First-principles data

Within r2SCAN, Ga_In near the a-HfO₂/a-In₂O₃ interface (3.1 Å into the amorphous In2O3 from interface 1) (remark: one site in one model; shallow levels aren't counted) is found to have a stable defect charge at EF − EV = 0, with EV that of a-In₂O₃ of 2 e and a thermodynamically stable charge state for EF at the a-In₂O₃ CBM of 0.00 e.